Crystal & Space group & Case & Method & Computed band gap [eV] \\
\hline
Sr₂SnH₈ & C2/m & (001)-plane biaxial strain: +2% & r2SCAN meta-GGA & 2.49 \\
Hf₆PtAl₂ & P6̄2m & - & LDA+SOC & 0.00 \\
V₆NiPd & Pm3̄ & - & HSE03 & 0.00 \\
HfTiS3Se & Cm & +3.6% shear strain between [001] and [010] & MS-PBEl & 0.36 \\
Br & I4/m & - & HSE06+D3 & 2.91 \\
NpSe (neptunium monoselenide) & Fm3̄m & - & LDA+SOC & 0.00 \\
HfZrMo₄O₁₆ & C2 & at 10 GPa & B3PW91 & 4.63 \\
SnMoS₄ & - & atomically thin sheet, in-plane εxx = εyy = +0.8% & HSE12s & 0.18 \\